Formula & Space group & System & Method & Remark & Isotropic ²⁷Al HFCC [MHz] & Axial part b of the aluminum-27 hyperfine interaction (A∥ = A_iso + 2b) [MHz] \\
\hline
θ-Al₂O₃ & C2/m & F on the O site adjacent to N on the O site (F(O)–N(O)), charge -1, spin 1/2, on the O site with 3 Al at a mean 1.83 Å and the O site with 4 Al at a mean 1.93 Å, about C1 symmetry, nucleus: Al with 3 O at 1.77 to 1.80 Å and 1 F at 1.82 Å, with the most spin & PBEsol on HSE06 geometries & this charge is never the stable one; the isotropic part lacks core polarization & 428 & 18.0 \\
w-AlN & - & Ca on the Al site (Ca(Al)), charge 0, spin 1/2, about Cs symmetry, nucleus: Al with 4 N at 1.88 to 1.90 Å, 3.28 Å from the atom with the most spin, mean of 2 alike & r2SCAN on HSE06 geometries & the isotropic part lacks core polarization & 0.01 & 0.47 \\